crystal, method, remark, result
the gas-phase abstraction Ru(MeCp)2 + H → Ru(cyclo[C(CH2)CHCHCHCH])(MeCp) + H2, r2SCAN-D4//ωB97X-D3(BJ), the same calculation in ωB97M-V missed its lab check on activation energies, "ΔH‡ (298 K, doublet path, vs. separated reactants) 1.6 kJ/mol"
single W adatom on 1.5% biaxially tensile-strained Au(111), transition-state theory on r2SCAN+rVV10, "not checked against measurements; the adatom is metastable, as it's lower once it enters or rearranges the surface; a lower route may have been missed; the prefactor is assumed, and may be tenfold off", exchange rate per path with a surface atom at 25 °C 3.2e+08 s⁻¹; exchange rate per path with a surface atom at 100 °C 1.9e+09 s⁻¹; exchange rate per path with a surface atom at 250 °C 1.5e+10 s⁻¹; exchange rate per path with a surface atom at 400 °C 4.6e+10 s⁻¹